{"formula": "Au2P4Sr", "sg": "Fddd, No. 70", "xc": "r²SCAN with spin–orbit coupling", "remark": "The undoped crystal's own electrons and holes change the coefficient by 10 μV/K or more up to 10¹⁸ per cm³ at 300 K, up to 10¹⁹ at 600 K and up to 10²⁰ at 900 K, and the second set's often at heavier doping and lower temperature too. Those values hang on the gap, and on giving electrons and holes the same relaxation time. r2SCAN usually makes a gap too narrow. HSE06 gives these bands a gap of 0.45 eV", "undoped carriers of each sign (300 K) [per cm³]": 4.4e+17, "undoped carriers of each sign (600 K) [per cm³]": 1e+19, "undoped carriers of each sign (900 K) [per cm³]": 3.8e+19}
{"formula": "BiSbTe", "sg": "Pnma, No. 62", "xc": "HSE06 with spin–orbit coupling", "undoped carriers of each sign (300 K) [per cm³]": 3e+19, "undoped carriers of each sign (600 K) [per cm³]": 6.5e+19, "undoped carriers of each sign (900 K) [per cm³]": 1.2e+20}
{"formula": "Hf2RuPdSb2", "sg": "I-42d", "xc": "r²SCAN with spin–orbit coupling", "remark": "The undoped crystal's own electrons and holes change the coefficient by 10 μV/K or more up to 10¹⁸ per cm³ at 900 K, and the second set's often at heavier doping and lower temperature too. Those values hang on the gap, and on giving electrons and holes the same relaxation time. HSE06 gives these bands a gap of 1.12 eV", "undoped carriers of each sign (600 K) [per cm³]": 2e+16, "undoped carriers of each sign (900 K) [per cm³]": 8.1e+17}
{"formula": "Cd2GeP4", "sg": "Pnma, No. 62", "xc": "HSE06 with spin–orbit coupling", "undoped carriers of each sign (600 K) [per cm³]": 3.6e+14, "undoped carriers of each sign (900 K) [per cm³]": 4.3e+16}
{"formula": "ordered Sb2Se1.5S1.5", "sg": "Pmc21, No. 26", "xc": "HSE06 with spin–orbit coupling", "undoped carriers of each sign (900 K) [per cm³]": 3.3e+16}
{"formula": "Ba5Sb4", "sg": "Cmce, No. 64", "xc": "HSE06 with spin–orbit coupling", "undoped carriers of each sign (600 K) [per cm³]": 2.6e+17, "undoped carriers of each sign (900 K) [per cm³]": 4.5e+18}
{"formula": "AsBa3N", "sg": "C2/m, No. 12", "xc": "HSE06 with spin–orbit coupling", "undoped carriers of each sign (900 K) [per cm³]": 4e+15}
{"formula": "Ag3AsO4", "sg": "C2/c, No. 15", "xc": "r²SCAN with spin–orbit coupling", "remark": "The undoped crystal's own electrons and holes change the coefficient by 10 μV/K or more up to 10¹⁹ per cm³ at 600 K and up to 10²⁰ at 900 K, and the second set's often at heavier doping and lower temperature too. Those values, of which some even have their sign reversed, hang on the gap, and on giving electrons and holes the same relaxation time. r2SCAN usually makes a gap too narrow. HSE06 gives these bands a gap of 1.28 eV", "undoped carriers of each sign (300 K) [per cm³]": 3.5e+16, "undoped carriers of each sign (600 K) [per cm³]": 3.5e+18, "undoped carriers of each sign (900 K) [per cm³]": 2.1e+19}
{"formula": "LaSe2", "sg": "P21/c, No. 14", "xc": "r²SCAN with spin–orbit coupling", "remark": "The undoped crystal's own electrons and holes change the coefficient by 10 μV/K or more up to 10¹⁸ per cm³ at 600 K and up to 10¹⁹ at 900 K, and the second set's often at heavier doping and lower temperature too. Those values hang on the gap, and on giving electrons and holes the same relaxation time. r2SCAN usually makes a gap too narrow. HSE06 gives these bands a gap of 0.66 eV", "undoped carriers of each sign (300 K) [per cm³]": 2.5e+15, "undoped carriers of each sign (600 K) [per cm³]": 6.1e+17, "undoped carriers of each sign (900 K) [per cm³]": 4.7e+18}
{"formula": "BaNO2Ta", "sg": "P4/mmm, No. 123", "xc": "r²SCAN with spin–orbit coupling", "remark": "The undoped crystal's own electrons and holes change the coefficient by 10 μV/K or more up to 10¹⁹ per cm³ at 900 K, and the second set's often at heavier doping and lower temperature too. Those values hang on the gap, and on giving electrons and holes the same relaxation time. r2SCAN usually makes a gap too narrow. HSE06 gives these bands a gap of 1.43 eV", "undoped carriers of each sign (300 K) [per cm³]": 3.7e+13, "undoped carriers of each sign (600 K) [per cm³]": 6.9e+16, "undoped carriers of each sign (900 K) [per cm³]": 1.5e+18}
{"formula": "Na2UO4", "sg": "Pbam", "xc": "r²SCAN with spin–orbit coupling", "undoped carriers of each sign (900 K) [per cm³]": 1.5e+16}
{"formula": "O3SnTl2", "sg": "Pnma, No. 62", "xc": "HSE06 with spin–orbit coupling", "undoped carriers of each sign (900 K) [per cm³]": 3.2e+15}